Calculated properties

CuBa<sub>2</sub>O<sub>3</sub>(100) (Immm, No. 71), 3.8 Å thick by MS-PBEl (remark: doubtful: it includes the strain energy of another functional's geometry) => surface energy γ 0.5 J/m^2
Cu<sub>2</sub>Au<sub>3</sub>(110) (I4/mmm, No. 139), 4.0 Å thick by EAM (force field) => surface energy γ 1.5 J/m^2 [expt.: Cu0.4Au0.6 (alloy): mean surface energy = 0.91 J/m² (1123 K)]
Pu (Fddd), (100) surface, 9.6 Å film by PBEsol+SOC => surface energy γ 2.4 J/m^2
ThCr2Si2-type Fe<sub>2</sub>NpGe<sub>2</sub>(100), 4.0 Å thick by TM (remark: doubtful: it includes the strain energy of another functional's geometry) => surface energy γ 1.7 J/m^2
Cu<sub>3</sub>AgPd<sub>2</sub>(101) (P4/mmm, No. 123), 5.7 Å thick by PET-OMat-S (machine-learned potential) => surface energy γ 1.5 J/m^2
Zn<sub>2</sub>CdSe<sub>3</sub>(010) (Cc, No. 9), 12.3 Å thick by r2SCAN meta-GGA => surface energy γ 0.4 J/m^2
MoWLa<sub>2</sub>C<sub>3</sub>(010) (Cm, No. 8), 8.5 Å thick by DFT (PBEsol) => surface energy γ 1.8 J/m^2
Rh<sub>4</sub>VMg<sub>3</sub>(110) (P4/mmm, No. 123), 6.5 Å thick by DFT (PBEsol) => surface energy γ 1.9 J/m^2